DFT results

LAK on r2SCAN geometries predicts that a Ga atom (neighbours O at 1.81, 1.84 and 1.89 Å; H at 1.63 Å; nearest metal Ga at 2.99 Å; 1.63 Å from the defect) at an O vacancy holding one H (charge +1; as H on metal; the missing O was bonded to 1 In, 1 Ga and 1 Zn; nearest metals Ga at 1.7 Å, Zn at 2.0 Å, In at 2.3 Å, Ga at 2.8 Å and Ga at 3.3 Å) in amorphous InGaZnO4 of low density (5.53 g/cm³) (remark: such values missed their lab check; a learned potential made the glass; includes a lasting rearrangement of the glass) has a nuclear quadrupole coupling constant C_Q of ⁷¹Ga of 16.0 MHz and an electric field gradient asymmetry parameter of 0.48.